First-principles data

When Mn2Se3 (space group R-3c) is calculated with PBEsol, the net moment is 0.00 μB/atom.

We ran rMS-RPBEl on A15 Mo3Si ((001)-plane biaxial strain: +1.5%) and found that its reflectance at 589 nm is 59.29 %, its refractive index at 589 nm is 4.453, its extinction coefficient at 589 nm is 3.744, its refractive index at 193 nm is 1.744 and its extinction coefficient at 193 nm is 2.837.